{"compound": "Ge", "space_group": "P6_3/mmc", "system": "hexagonal-diamond structure, in tension along [0001], other stresses relaxed", "method": "RPBE", "remark": "the same calculation in r2SCAN missed its lab check", "ideal tensile strength (ITS, first local maximum in true stress) [GPa]": 11.1}
{"compound": "reaction Zr(CH2)(CH3)Cp2* → Zr(CH3)Cp2* + CH2* on Al-terminated D023-ZrAl3(110)", "method": "rev-vdW-DF2", "remark": "this method puts whole depositions too far uphill", "ΔE_rxn (species adsorbed separately) [eV]": -0.25}
{"compound": "the gas-phase oxidative addition Ru(PhEt) + HF → RuH(PhEt)F", "system": "PhEt: ethylbenzene", "method": "r²SCAN-D4//ωB97X-D3(BJ) (ωB97X-V for some structures)", "remark": "the same calculation in ωB97M-V missed its lab check on transition metals' reaction enthalpies", "enthalpy change from reactants to products at 298 K [kJ/mol]": -202.1}
{"compound": "the gas-phase dissociative ionization e⁻ + BMe2(Me-amd) → BMe2 + Me-amd⁺ (rearranged) + 2 e⁻", "system": "Me-amd: N,N'-dimethylacetamidinato", "method": "ωB97M-V//ωB97X-D3(BJ)", "remark": "not checked against measurements", "reaction threshold energy from thermochemistry at 0 K [eV]": 13.33}
{"compound": "ZrSiO4", "space_group": "I41/amd", "system": "Au on Zr's site", "method": "r²SCAN with HSE06 band edges", "remark": "spin-orbit coupling matters here, and is left out; less sure for a partly filled d or f shell; the host's gap may be too narrow", "(0/1+) defect level above the top of the valence band [eV]": 0.93, "(0/1+) defect level below the bottom of the conduction band [eV]": 5.52, "(1-/0) defect level above the top of the valence band [eV]": 1.84, "(1-/0) defect level below the bottom of the conduction band [eV]": 4.61, "(2-/1-) defect level above the top of the valence band [eV]": 2.84, "(2-/1-) defect level below the bottom of the conduction band [eV]": 3.61}
{"compound": "Al2O3 on Al0.25Ga0.75N(0001)", "system": "O atom (bonded to 2 Al at 1.82 to 1.86 Å and 1 Ga at 2.06 Å; 2.8 Å from the defect's centre; 0.8 Å into the amorphous Al2O3 from the interface at the Ga face (0001) of Al0.25Ga0.75N) at an N vacancy with added F (charge 0; 0.6 Å into the Al0.25Ga0.75N from the interface at the Ga face (0001) of Al0.25Ga0.75N) in a stack", "method": "HSE06 ΔSCF", "remark": "atoms' shifts narrowly missed their lab check; one small model of the interface; the glass has partly ordered", "O 1s XPS peak shift toward higher binding energy from the average position inside the amorphous Al2O3 before the defect is introduced [eV]": -0.21}
{"compound": "H_Ti defect 0.4 Å beneath the Si/Ti-terminated (210) surface of TiSi", "system": "axes b < c < a, H sits at the side of the vacancy, whose formation is included", "method": "BEEF-vdW on rescaled rev-vdW-DF2 geometries", "remark": "the same calculation in rev-vdW-DF2 missed its lab check on pure metals", "substitution energy E_sub, H on Ti site, μ_H = ½ μ(H2, gas), μ_Ti = μ(bulk Ti) [eV]": 2.11, "segregation energy relative to the equivalent site 5.1 Å below the surface (negative if this site is favored) [eV]": -1.33}
{"compound": "non-crystalline In-Ga oxide of metal composition In:Ga = 1:2", "system": "In atom (bonded to 6 O at 2.09 to 2.37 Å), defect-free, quenched sample 4", "method": "r²SCAN", "remark": "such values missed their lab check, which had only other elements; a learned potential made the glass", "¹¹⁵In nuclear quadrupole coupling constant (C_Q) [MHz]": -301, "η (EFG)": 0.45}
{"compound": "zinc-blende ZnS(110), with one H2S for each top Zn, a third of them split into SH and H", "system": "reaction S-H* + WF6 → S-WF5* + HF (first ligand exchange), 1.22 nm² cell", "method": "transition-state theory on rev-vdW-DF2//r²SCAN+rVV10", "remark": "r2SCAN+rVV10 missed its lab check on barriers; the reference surface relaxed to a lower form", "log10 of the reaction rate per free site in s⁻¹ from the gas at 1 Torr and 100 °C": -9.5, "log10 of the reaction rate per free site in s⁻¹ from the gas at 1 Torr and 200 °C": -7.4, "log10 of the reaction rate per free site in s⁻¹ from the gas at 1 Torr and 300 °C": -6.0, "log10 of the reaction rate per free site in s⁻¹ from the gas at 1 Torr and 400 °C": -5.0, "common logarithm of the rate constant in s⁻¹ for the adsorbed reactant to cross the barrier at 100 °C": 1.6}
{"compound": "Mo substituting for Co at the Σ11 (113)[1-10] symmetric tilt grain boundary in fluorite CoSi2", "system": "1.07 solute atoms per nm²", "method": "r²SCAN", "remark": "not checked against measurements", "lowest segregation energy relative to the same kind of site in bulk CoSi2 (negative if bound) [eV]": -1.75}
{"compound": "MoOF4 + SiHCl3 → MoO(SiCl3)F3 + HF (silylation, gas phase)", "method": "ωB97X-D3(BJ)", "reacting Mo-F bond length in reactant 1 [angstrom]": 1.84, "Mayer bond index for the Mo-F bond that reacts in the first reactant": 0.90, "Hirshfeld charge of Mo in the first reactant [e]": 1.13, "separation between the H and Si atoms of the second reactant's reacting bond [angstrom]": 1.47, "H-Si Mayer BO (reacting bond, reactant 2)": 0.94}
{"compound": "second transition state in the aqueous cleavage of the Si-Ge bond of Si(OH)3-GeH3 (a cluster model of SiGe) by F⁻ with NH4⁺", "system": "3 further explicit waters, etchant at 1 mol/L, its parts already together, associative path; at this point: Si-Ge breaks", "method": "B3LYP-D4/C-PCM", "Si–Ge distance to the leaving group [angstrom]": 2.977, "imaginary-mode frequency νi (magnitude) [cm-1]": 110}
{"compound": "an O vacancy near the interface of amorphous ZrO2 on amorphous Al2O3", "system": "1.8 Å into the amorphous ZrO2 from interface 1, total charge 0, reaction: the O vacancy + H2 → 2 H on its cations", "method": "HSE", "remark": "one path at one site in one model; not checked against measurements", "final-state energy, EFS, with the bare neutral site and H2 in the gas phase as the energy zero [eV]": -1.02}
{"compound": "ferroelectric LiNbO3", "space_group": "R3c", "system": "Sr on Nb's site", "method": "DD-RSH-CAM", "q_max (stable charge states) [e]": 3, "minimum stable charge q_min [e]": -3}
{"compound": "4H-CSi", "system": "Cl-on-C substitution next to a B-on-C substitution, 4H polytype, charge +1, spin 1/2, on the hexagonal site of C and the quasi-cubic site of C, about Cs symmetry, nucleus: Si with 4 C at 1.88 to 1.91 Å and 1 Si at 2.62 Å, 2.62 Å from the atom with the most spin, mean of 2 alike", "method": "DD-PBE0 on HSE06 geometries", "remark": "the isotropic part lacks core polarization", "²⁹Si isotropic hyperfine coupling constant [MHz]": -25.1, "²⁹Si anisotropic hyperfine parameter b (with A∥ = a + 2b) [MHz]": -1.07}
{"compound": "glassy Ga2O3", "system": "Ga atom (bonded to 4 O; 3.34 Å from the defect) (the higher in shift of 2 such) at an O vacancy (charge 0; the missing O was bonded to 3 Ga; nearest metals Ga at 1.4 Å, Ga at 1.5 Å, Ga at 2.3 Å, Ga at 3.3 Å and Ga at 3.3 Å)", "method": "r²SCAN", "remark": "not checked against measurements; a learned potential made the glass; with the core hole its sign may differ", "ΔEB(Ga 1s, initial state) with respect to the pristine-film Ga average [eV]": 0.50, "initial-state Ga 1s core-level binding energy shift relative to the same atom in the defect-free structure [eV]": 0.07}
{"compound": "La2Si2O7 with an amorphous structure", "system": "reaction Si-O + HF → Si-F + H-O of one molecule with one Si-O bond, at one 1.6 Å bond picked as typical, with the attacked Si bonded to 4 O, and the leaving O to 1 Si and 2 La at angles of 124° and 134° to the bond", "method": "PBE0-D3(BJ) on r²SCAN+rVV10 geometries", "remark": "the same calculation in r2SCAN+rVV10 missed its lab check on reaction energies; a learned potential made the glass; other bonds change too; the search is unsure in glasses with a metal; the molecule splits at another bond first", "reaction energy relative to the gas-phase molecule and the pristine glass (negative = exothermic) [eV]": -0.23}
{"compound": "dissociation of bis(trimethylsilyl)amide from SnF(hmds) in the gas phase", "system": "hmds: bis(trimethylsilyl)amido", "method": "PBE0-D3(BJ)//ωB97X-D3(BJ)", "remark": "not checked against measurements", "dissociation energy at 0 K [eV]": 3.48}
{"compound": "P/Rh(100) (single adatom)", "method": "RPBE", "remark": "the same calculation in r2SCAN+rVV10 missed its lab check on barriers", "hopping barrier along the easiest diffusion direction [eV]": 1.297}
{"compound": "non-crystalline In-Ga oxide of metal composition In:Ga = 1:1", "system": "O atom (bonded to 1 In and 2 Ga; 2.43 Å from the defect) at interstitial H (charge -1; as a hydroxyl; nearest metals Ga at 2.4 Å, In at 2.7 Å, In at 2.8 Å, Ga at 3.0 Å and Ga at 3.1 Å)", "method": "r²SCAN", "remark": "such values missed their lab check; a learned potential made the glass; it may ionize in a larger cell; metals trap two of the electrons, and in HSE06 such forms are almost never as stable as charge +1", "¹⁷O QCC (C_Q) [MHz]": 4.14, "η (EFG)": 0.27}
{"compound": "bare Cu(111)", "system": "O atom (bonded to C and Ge) of intact adsorbed Ge(OMe)4, coverage 1.14 per nm²", "method": "r²SCAN+rVV10", "remark": "at best metastable, as a reacted form is lower", "O-C bond distance [angstrom]": 1.42, "O-Ge bond distance [angstrom]": 1.79, "height above the topmost non-hydrogen atom of the adsorbate-free surface [angstrom]": 3.9}
{"compound": "bare amorphous Al2O3", "system": "one impact of a neutral 25 eV Ar atom, incident along the normal, aimed at a point 0.1 Å from the middle of the widest gap between the top atoms, on a line that passes 0.60 Å from O 1.6 Å below the top and 1.78 Å from Al 1.7 Å below the top, slab at 0 K", "method": "r²SCAN+rVV10 on r²SCAN geometries", "remark": "not checked against measurements; one trajectory, not a mean; a learned potential made the glass; too near zero to tell its sign", "energy of the relaxed post-impact slab and all outgoing species at rest, relative to the initial slab plus the isolated projectile [eV]": 0.29}
{"compound": "amorphous Ga-Zn oxide (Ga:Zn = 1:2)", "system": "O atom (bonded to 1 Ga and 2 Zn; 1.89 Å from the defect) at interstitial H (charge +1; as a hydroxyl; nearest metals Ga at 2.5 Å, Zn at 2.5 Å, Zn at 2.8 Å, Ga at 3.0 Å and Zn at 3.3 Å)", "method": "r²SCAN", "remark": "not checked against measurements; a learned potential made the glass; includes a lasting rearrangement of the glass; without the cell's charged background, about 0.2 eV higher per unit of positive charge; with the core hole its sign may differ", "ΔEB(O 1s, initial state) with respect to the pristine-film O average [eV]": 0.03, "initial-state O 1s core-level binding energy shift relative to the same atom in the defect-free structure [eV]": 0.43}
{"compound": "β-Si3N4(0001) slab with 6.0 NH2 and 6.0 NH surface sites per nm²", "system": "reaction Si-N-H* + AlMe3 → Si-N-AlMe2* + CH4 (next cycle's ligand exchange; following N-H* + SiCl4 → N-SiCl3* + HCl and then N-SiCl3* + NH3 → N-SiCl2(NH2)* + HCl and then N-SiCl2(NH2)* + NH3 → N-SiCl(NH2)2* + HCl and then N-SiCl(NH2)2* + NH3 → N-Si(NH2)3* + HCl; the grafted Si is bonded to one NH of the surface), 1.50 nm² cell", "method": "r²SCAN+rVV10", "remark": "this method missed its lab check on barriers", "E_act (adsorbed reactants → TS) [eV]": 1.19, "barrier height measured from the separated reactants [eV]": -0.41, "transition-state energy relative to the adsorbed products [eV]": 1.75}